According to rev-vdW-DF2, CH3CNHCH2 on Ru(0001) has a shortest C–Ru bond length between adsorbate and surface of 2.06 Å, a shortest N–Ru bond length between adsorbate and surface of 2.19 Å, a length of the longest C-N bond within the adsorbed species of 1.47 Å and an intramolecular C–C bond length of the adsorbed species of 1.51 Å.